Within r²SCAN, Sc3AuC2 in P6_3/mmc, hexagonal is found to have a mean Bader atomic volume of scandium of 10.1 Å3, a mean Bader atomic volume of gold of 27.8 Å3 and a mean Bader atomic volume of carbon of 17.8 Å3. Within r²SCAN, La2CuSn3 in Cm, monoclinic is found to have a mean Bader atomic volume of lanthanum of 24.7 Å3, a mean Bader atomic volume of copper of 18.9 Å3 and a mean Bader atomic volume of tin of 30.1 Å3. MgCoSn in Pnma was studied in r²SCAN, where its mean Bader atomic volume of magnesium equals 6.8 Å3, its mean Bader atomic volume of cobalt equals 18.4 Å3 and its mean Bader atomic volume of tin equals 30.7 Å3. CaPdAl3 in I4mm, tetragonal was studied in r²SCAN, where its mean Bader atomic volume of calcium equals 14.2 Å3, its mean Bader atomic volume of palladium equals 33.9 Å3 and its mean Bader atomic volume of aluminum equals 16.7 Å3. Within r2SCAN+rVV10, Li2PaSnCl8 in P-1, triclinic is found to have a mean Bader atomic volume of lithium of 3.7 Å3, a mean Bader atomic volume of protactinium of 19.7 Å3, a mean Bader atomic volume of tin of 22.5 Å3 and a mean Bader atomic volume of chlorine of 34.2 Å3. Within r²SCAN, FeAl in P21/m is found to have a mean Bader atomic volume of iron of 16.9 Å3 and a mean Bader atomic volume of aluminum of 8.5 Å3. La2Mg2Sn3 in C2/m, monoclinic was studied in r²SCAN, where its mean Bader atomic volume of lanthanum equals 25.9 Å3, its mean Bader atomic volume of magnesium equals 8.5 Å3 and its mean Bader atomic volume of tin equals 47.6 Å3. Within r²SCAN, Sr2AuUS5 in Cmc2_1, orthorhombic is found to have a mean Bader atomic volume of strontium of 19.0 Å3, a mean Bader atomic volume of gold of 23.4 Å3, a mean Bader atomic volume of uranium of 18.6 Å3 and a mean Bader atomic volume of sulfur of 27.6 Å3. Within r²SCAN, V4Ga2CN in P-3m1, trigonal is found to have a mean Bader atomic volume of vanadium of 9.5 Å3, a mean Bader atomic volume of gallium of 17.6 Å3, a mean Bader atomic volume of carbon of 10.4 Å3 and a mean Bader atomic volume of nitrogen of 9.6 Å3. Sr2Pd2As in C2/m, monoclinic was studied in r2SCAN+rVV10, where its mean Bader atomic volume of strontium equals 20.3 Å3, its mean Bader atomic volume of palladium equals 29.6 Å3 and its mean Bader atomic volume of arsenic equals 27.1 Å3. Within r2SCAN+rVV10, Pb15TiO17 in Pmm2, orthorhombic is found to have a mean Bader atomic volume of lead of 24.7 Å3, a mean Bader atomic volume of titanium of 7.7 Å3 and a mean Bader atomic volume of oxygen of 13.9 Å3. Within r²SCAN, MnNi2Rh in P4/mmm, tetragonal is found to have a mean Bader atomic volume of manganese of 10.0 Å3, a mean Bader atomic volume of nickel of 11.4 Å3 and a mean Bader atomic volume of rhodium of 15.6 Å3. MnCoRuZn in F-43m was studied in r²SCAN, where its mean Bader atomic volume of manganese equals 10.5 Å3, its mean Bader atomic volume of cobalt equals 12.1 Å3, its mean Bader atomic volume of ruthenium equals 16.8 Å3 and its mean Bader atomic volume of zinc equals 11.0 Å3. Sr3Mn2VO9 in P2/c, monoclinic was studied in r2SCAN+U, where its mean Bader atomic volume of strontium equals 15.0 Å3, its mean Bader atomic volume of manganese equals 6.9 Å3, its mean Bader atomic volume of vanadium equals 6.2 Å3 and its mean Bader atomic volume of oxygen equals 11.8 Å3. Pd2SnSb in Pbcm, orthorhombic was studied in r²SCAN, where its mean Bader atomic volume of palladium equals 19.1 Å3, its mean Bader atomic volume of tin equals 20.6 Å3 and its mean Bader atomic volume of antimony equals 22.5 Å3. Within r²SCAN, Ce2BiH3 in C2/m, monoclinic is found to have a mean Bader atomic volume of cerium of 21.5 Å3, a mean Bader atomic volume of bismuth of 41.0 Å3 and a mean Bader atomic volume of hydrogen of 8.9 Å3. C14H2F10N2O2 in P21/c was studied in r2SCAN+rVV10, where its mean Bader atomic volume of carbon equals 7.6 Å3, its mean Bader atomic volume of hydrogen equals 2.3 Å3, its mean Bader atomic volume of oxygen equals 16.1 Å3, its mean Bader atomic volume of nitrogen equals 13.2 Å3 and its mean Bader atomic volume of fluorine equals 14.8 Å3. Rb2Cu2PuSe4 in C2/m, monoclinic was studied in r2SCAN+rVV10, where its mean Bader atomic volume of rubidium equals 27.3 Å3, its mean Bader atomic volume of copper equals 14.3 Å3, its mean Bader atomic volume of plutonium equals 19.8 Å3 and its mean Bader atomic volume of selenium equals 32.3 Å3. Na4NiCr3Se8 in R-3m, rhombohedral was studied in r²SCAN, where its mean Bader atomic volume of sodium equals 9.4 Å3, its mean Bader atomic volume of nickel equals 11.3 Å3, its mean Bader atomic volume of chromium equals 10.7 Å3 and its mean Bader atomic volume of selenium equals 30.7 Å3. Rh6Sn3B2Bi2 in P-62m, hexagonal was studied in r²SCAN, where its mean Bader atomic volume of rhodium equals 17.0 Å3, its mean Bader atomic volume of tin equals 18.5 Å3, its mean Bader atomic volume of boron equals 7.0 Å3 and its mean Bader atomic volume of bismuth equals 23.8 Å3. Y3GaTe6 in Cmc21 was studied in r2SCAN+rVV10, where its mean Bader atomic volume of yttrium equals 16.9 Å3, its mean Bader atomic volume of gallium equals 18.2 Å3 and its mean Bader atomic volume of tellurium equals 42.1 Å3. Mn12Zn4CN3 in P4/mmm, tetragonal was studied in r²SCAN, where its mean Bader atomic volume of manganese equals 11.8 Å3, its mean Bader atomic volume of zinc equals 16.7 Å3, its mean Bader atomic volume of carbon equals 10.3 Å3 and its mean Bader atomic volume of nitrogen equals 9.7 Å3. Hf3Co6P5 in Pmmn was studied in r²SCAN, where its mean Bader atomic volume of hafnium equals 12.4 Å3, its mean Bader atomic volume of cobalt equals 10.8 Å3 and its mean Bader atomic volume of phosphorus equals 14.9 Å3. TiNiSi-type LaPtSn was studied in r²SCAN, where its mean Bader atomic volume of lanthanum equals 22.0 Å3, its mean Bader atomic volume of platinum equals 27.6 Å3 and its mean Bader atomic volume of tin equals 23.0 Å3.